Calculated properties

Task: estimate the PET-MAD (a learned potential, unrelaxed) result for the Se dopant occupying Si site 3 in plane 1 of an amorphous Ti0.50Si0.50 contact to Si (2 Ti and 3 Si nearest neighbors, sample 10).
Answer: bulk-to-site segregation energy -0.892 eV

Q: What does r2SCAN (VASP, relaxed) give for the S jump from O across Si⁴⁺ to substitutional S (replacing O) in model A of amorphous SiO2 (site 144, Si-O-Si bond angles of 174° and 131°)?
A: The energy difference for the hop (final minus initial) is -2.38 eV and the migration barrier is 0.0798 eV.

Task: estimate the kinetic Monte Carlo on PET-MAD (a learned potential) result for O adsorbed on monolayer Pt on Ru(0001) after exposure to 1 L of O2 at 350 K.
Answer: atomic oxygen coverage Θ 0.28 ML

Q: What does PET-MAD (a learned potential) give for a Σ = 9 (221) CSL boundary in copper containing an interstitial O atom at site 1 and S in place of the tightly packed host atom?
A: The GB segregation energy E_seg per defect is -0.536 eV, the grain boundary energy is -0.0209 J m⁻² and the excess volume per unit grain boundary area is 1.28 Å.

Task: estimate the r2SCAN (VASP, relaxed) result for I diffusion along the Si³⁺-Si³⁺-O path in amorphous SiO2 containing an oxygen vacancy (entry 3, Si-Si distance 2.32 Å, Si-O-Si angle 119°).
Answer: E_f (relative to the atom in c-Si) -1.75 eV and migration barrier 2.97 eV

Q: What does r²SCAN give for sample 3 of the interface between amorphous Ti0.33(Si,Ge)0.67 and the underlying Si0.5Ge0.5 with P-for-Ge substitution in the film (site 5, adjacent to 3 Ti and 2 Si)?
A: The change in volume relative to the undoped structure is -2.53 Å^3, the residual energy E_res after removing the dopant is 2e-05 eV and the absolute value of the volume change that persists after the dopant is removed is 0.094 Å^3.

Task: estimate the PET-MAD (a learned potential) result for the O→Si⁴⁺→O hopping pathway for O in a-SiO2 at ε = +3.0% (structure G, site 62, θ(Si–O–Si) = 130°, 134°).
Answer: energy difference for the hop (final minus initial) -0.678 eV and migration barrier 1.15 eV

Task: estimate the HSE06 (our DFT code, free layers: 2, k points: 12, layers: 4, vacuum ang: 17) result for oxygen adsorbed on a single atomic layer of aluminum on vanadium (110).
Answer: adsorption energy of oxygen at a coverage of 1/4 ML -4.15 eV, differential O adsorption energy from 1/4 to 1/2 ML -4.09 eV, incremental adsorption energy of O from 1/2 to 1 ML coverage -4.54 eV and ΔWF at 1/4 ML coverage 0.44 eV

Q: What does PET-MAD (a learned potential) give for the Ru (10-13) grain boundary (structure 2) with C at interstitial sites 1, 2 and 3?
A: The GB segregation energy E_seg per defect is -0.423 eV, the grain boundary energy is 0.00361 J m⁻² and the excess volume per unit grain boundary area is 0.834 Å.

Task: estimate the OrbMol (a learned potential, on PBE0 structures) result for the oxidative addition of the H3C–SiH3 bond to AlBr.
Answer: insertion TS energy relative to isolated reactants 185.71 kJ/mol, ΔrE -63.12 kJ/mol and attacker singlet/triplet gap 117.28 kJ/mol

Task: estimate the the mean of r2SCAN and BEEF-vdW result for oxygen on Ir(111).
Answer: adsorption energy of oxygen at a coverage of 1/4 ML -1.59 eV, differential O adsorption energy from 1/4 to 1/2 ML -1.30 eV, incremental adsorption energy of O from 1/2 to 1 ML coverage -0.33 eV, ΔWF at 1/4 ML coverage 0.24 eV, perpendicular O vibrational frequency at 1/4 ML 487 cm-1 and layer inversion energy for the two outermost layers under adsorbed oxygen 0.00 eV/atom

Task: estimate the PET-MAD (a learned potential) result for oxygen on a monolayer of W on Pt(111) at +2.4% strain.
Answer: adsorption energy of oxygen at a coverage of 1/4 ML -5.50 eV, differential O adsorption energy from 1/4 to 1/2 ML -5.66 eV, incremental adsorption energy of O from 1/2 to 1 ML coverage -4.93 eV and perpendicular O vibrational frequency at 1/4 ML 506 cm-1

Q: What does HSE06 give for the carbon hop along Si⁰–Si²⁺–O, with germanium substituted for the Si⁰ atom, in model A of the Si(001)/SiO2 interface (entry 50, Si–Si distance of 2.35 Å and Si–O–Si bond angle of 148°)?
A: The energy difference for the hop (final minus initial) is 1.67 eV and the migration barrier is 2.25 eV.

Q: What does PET-MAD (a learned potential) give for C migrating along the Si⁰–Si³⁺–O path at the Si(111)/SiO2 interface (model A, entry 80, Si–Si distance 2.39 Å, Si–O–Si angle 152°) under -6.0% strain?
A: The energy difference for the hop (final minus initial) is 2.41 eV and the migration barrier is 3.11 eV.

Task: estimate the PET-MAD (a learned potential) result for Ga migration along O-Sc-O (Sc substituting for Si⁴⁺) at the Si(110)/SiO2 interface (model C, around site 3, Si-O-Si angles 123° and 161°).
Answer: energy difference for the hop (final minus initial) 0.334 eV and migration barrier 0.455 eV

Q: What does PET-MAD (a learned potential) give for oxygen on +0.7%-strained Al_ML/Rh(111)?
A: The adsorption energy of oxygen at a coverage of 1/4 ML is -5.12 eV, the differential O adsorption energy from 1/4 to 1/2 ML is -5.62 eV, the incremental adsorption energy of O from 1/2 to 1 ML coverage is -6.08 eV and the perpendicular O vibrational frequency at 1/4 ML is 473 cm-1.

Q: What does LDA (SIESTA, relaxed, single-ζ) give for the Co Σ3(111) GB with N substituting for Co at the tight site in a 4× supercell?
A: The specific resistance γR is 0.6408 fΩ m².

Task: estimate the LDA (SIESTA, on a learned potential's structure, single-ζ) result for Mo Σ3(112) with S_i at GB site 3.
Answer: specific resistance γR 1.245 fΩ m²

Task: estimate the r2SCAN (VASP, relaxed) result for Se hopping along Si⁴⁺-N(for O)-Ge(for Si⁴⁺) in amorphous SiO2, model B (across 2: Si-O-Si 117°).
Answer: energy difference for the hop (final minus initial) -0.520 eV and migration barrier 0.338 eV

Q: What does the mean of r2SCAN and BEEF-vdW give for O-covered Ti(0001) under a strain of +0.8%?
A: The adsorption energy of oxygen at a coverage of 1/4 ML is -6.10 eV, the differential O adsorption energy from 1/4 to 1/2 ML is -5.80 eV, the incremental adsorption energy of O from 1/2 to 1 ML coverage is -5.01 eV, the ΔWF at 1/4 ML coverage is -0.19 eV, the perpendicular O vibrational frequency at 1/4 ML is 459 cm-1 and the layer inversion energy for the two outermost layers under adsorbed oxygen is 0.00 eV/atom.

Q: What does HSE06 give for the B hop at Si(110)/SiO2 (interface model A, path Si¹⁺-O-Si⁴⁺, across #34, Si-O-Si = 164°, strain ε = +0.7%)?
A: The E_f (relative to the atom in c-Si) is 1.66 eV, the energy difference for the hop (final minus initial) is 0.356 eV and the migration barrier is 0.968 eV.

Task: estimate the OrbMol (a learned potential, on PBE0 structures) result for CO2 leaving (H3C)3Si-OCOF.
Answer: activation energy 1.133 eV and energy change of the reaction -0.802 eV

Task: estimate the PET-MAD (a learned potential) result for the O-doped Ru (10-11) GB (2× cell, interstitial positions 2 and 3 occupied).
Answer: GB segregation energy E_seg per defect -0.643 eV, grain boundary energy -0.382 J m⁻² and excess volume per unit grain boundary area 0.647 Å

Task: estimate the r2SCAN (VASP, relaxed) result for the As-on-Ge substitutional defect with 6 Ti and 1 Ge neighbours in the amorphous Ti0.50(Si,Ge)0.50 overlayer on Si0.5Ge0.5 (contact sample 9, site 8).
Answer: bulk-to-site segregation energy -1.45 eV, shift in the Schottky barrier for electrons 0.047 eV and change in volume relative to the undoped structure 2.88 Å^3